Compound, Symmetry, System, Method, Remark, Result
amorphous Ga-Zn-O with Ga:Zn = 1:5, -, "O atom (bonded to 2 Ga and 1 Zn; 2.86 Å from the defect) at an O vacancy (charge +2; the missing O was bonded to 1 Ga and 3 Zn; nearest metals Zn at 2.2 Å, Zn at 2.4 Å, Zn at 2.8 Å, Ga at 2.9 Å and Ga at 3.1 Å)", DFT (r2SCAN), "not checked against measurements; a learned potential made the glass; includes a lasting rearrangement of the glass; without the cell's charged background, about 0.2 eV higher per unit of positive charge; with the core hole its sign may differ", initial-state O 1s binding-energy shift (relative to its element's mean in the defect-free film) -0.21 eV; initial-state O 1s binding-energy shift (relative to the same atom without the defect) -0.41 eV
"single titanium adatom at the B-type step edge, with its triangular microfacet, on palladium (111)", -, -, RPBE, "the same calculation in r2SCAN+rVV10 missed its lab check on barriers; the adatom is metastable, as it's lower once it enters or rearranges the surface; the slab's magnetism may be an artefact", "hopping barrier on the upper terrace 0.074 eV; hopping barrier along the step's foot 0.210 eV; barrier for descending the step by a hop, from its upper edge 1.084 eV; Ehrlich-Schwoebel barrier by a hop (descent saddle less terrace saddle) 1.010 eV"
amorphous 3:2:1 indium-gallium-zinc oxide, -, "O atom (neighbours Ga at 1.80 Å (which has 4 O), In at 2.10 Å (5 O), In at 2.16 Å (6 O)), defect-free, quenched sample 6, 1 eV broadening, energy scale calibrated to ZnO's measured peak", LAK with a full core hole on r2SCAN geometries, not checked against measurements; a learned potential made the glass, peak cross-section of the O K-edge absorption (1st of 2 peaks) 1.35 Mb; peak cross-section of the O K-edge absorption (2nd of 2 peaks) 0.77 Mb
gaseous Rh(OH)2, -, name: dihydroxorhodium, binary-encounter-Bethe (BEB) theory on G0W0 levels//ωB97X-D3(BJ), not checked against measurements, total electron-impact ionization cross section at 70 eV 10.4 Å²; total electron-impact ionization cross section at 100 eV 10.5 Å²; total electron-impact ionization cross section at 200 eV 8.82 Å²; total electron-impact ionization cross section at 500 eV 5.47 Å²; total electron-impact ionization cross section at 1000 eV 3.39 Å²
freestanding monolayer h-BN, -, "one impact of a neutral 50 eV Ar atom, incident at 75° from the normal, on a line that passes 1.75 Å from N at the top and 1.78 Å from B at the top, slab at 0 K, depths below the host's highest atom, negative above it", r2SCAN molecular dynamics, "one trajectory, not a mean", kinetic energy of the projectile (at 26 fs) 49.29 eV; kinetic energy of the projectile (at 30.2 fs) 48.88 eV; kinetic energy of the projectile (at 40.4 fs) 46.38 eV; kinetic energy of the projectile (at 47.3 fs) 45.93 eV; kinetic energy of the projectile (at 69.3 fs) 44.70 eV; kinetic energy of the projectile (at 87 fs) 45.37 eV
cubic calcium fluoride, -, "(La_Ca–F_i) defect complex, charge 0, atom: Ca with 9 F at 2.34 to 2.67 Å, 2.7 Å from the defect", HSE06 ΔSCF on r2SCAN geometries, "such values missed their lab check, which had only other elements", core-level Ca 2p binding-energy shift (relative to the perfect crystal) 0.15 eV
"Si0.5Ge0.5(100)-(2×1), with one H on each dimer atom", -, "band of the bend of SiH bonded to two Ge and Si (4 modes per cell) at the reacting site before the step Si-H* + Hf(NMe2)4 → Si-Hf(NMe2)3* + HNMe2, 1.2 nm² cell", r2SCAN+rVV10, not checked against measurements; one random arrangement of the alloy, "infrared intensity (per cell, field normal to the surface) 0.6 km/mol"
beryllium, No. 194, "in shear on (10-10) along [-12-10], other stresses relaxed", DFT (r2SCAN), -, distance between the Be-Be neighbours that the load stretches most (at 14% shear strain) 2.445 Å; distance between the Be-Be neighbours that the load stretches most (at 14.9% shear strain) 2.459 Å; distance between the Be-Be neighbours that the load stretches most (at 16.2% shear strain) 2.479 Å; distance between the Be-Be neighbours that the load stretches most (at 17.5% shear strain) 2.499 Å
gaseous Rh(CH3C(O)O)Cl2, -, -, PW6B95-D3(BJ)//ωB97X-D3(BJ), -, energy of the singlet relative to the triplet 17.0 kJ/mol
N3Nb4, No. 139, "Ge diffusing by the vacancy mechanism, on Nb's site, paired with a vacancy of Nb", DFT (r2SCAN), not checked against measurements; activation energies built on it missed their lab check, migration barrier (within the (001) plane) 3.63 eV; upper bound on the migration barrier (in all three dimensions) 4.12 eV; top of the highest hop in which the guest moves (above the lowest guest-vacancy pair) 2.44 eV
4H-silicon carbide, -, "(B_Si–O_i) defect complex, 4H polytype, charge -1, Cs symmetry, local vibrational mode: the 3rd highest of 5", DFT (r2SCAN), may lie within the host's longitudinal optical band, harmonic wavenumber 988 cm-1; harmonic wavenumber (¹⁰B in place of ¹¹B at the defect's B) 1005 cm-1; harmonic wavenumber (¹⁸O in place of ¹⁶O at the defect's O) 985 cm-1; harmonic wavenumber (¹³C in place of ¹²C at a C 1.42 Å from the defect's O) 979 cm-1
zincblende gallium phosphide, No. 216, "(Si_Ga–Te_P) defect complex, charge 0, C3v symmetry, atom: the defect's Si, with 3 P as neighbours", DFT (r2SCAN), -, "on-site force constant (stiffest axis, with all other atoms held) 13.3 eV/Å²; on-site force constant (middle axis, with all other atoms held) 13.2 eV/Å²; on-site force constant (softest axis, with all other atoms held) 4.88 eV/Å²"